Sc3AlN2 (space group Cmcm), temperature: 300
functional: Boltzmann equation in r2SCAN
mean ratio of phonon line width to phonon frequency at room temperature (DFT-BTE, r2SCAN): 0.90 %
Wigner coherence term as a fraction of the total lattice thermal conductivity at room temperature (r2SCAN, Boltzmann transport): 1.61 %

orthorhombic Mg2ZnO3 (space group Immm), temperature: 300
functional: Boltzmann equation in r2SCAN
mean ratio of phonon line width to phonon frequency at room temperature (DFT-BTE, r2SCAN): 1.89 %
Wigner coherence term as a fraction of the total lattice thermal conductivity at room temperature (r2SCAN, Boltzmann transport): 3.14 %

trigonal Hg2SeS (space group P3m1)
functional: Boltzmann equation in r2SCAN+rVV10
mean ratio of phonon line width to phonon frequency at room temperature (DFT-BTE, r2SCAN): 23.71 %

hexagonal Rb3SeS2 (space group P-62m)
functional: Boltzmann equation in r2SCAN+rVV10
mean ratio of phonon line width to phonon frequency at room temperature (DFT-BTE, r2SCAN): 9.23 %